First-principles data

[r²SCAN] Ag5Au3 in Cmmm: density of states at the Fermi energy including spin-orbit interaction = 0.24 per eV per atom
[r²SCAN] Ba2RhZn2 in No. 12: color coordinate L* = 79, CIELAB a* = -1, colour coordinate b* = -1, CIE 1976 a,b chroma = 1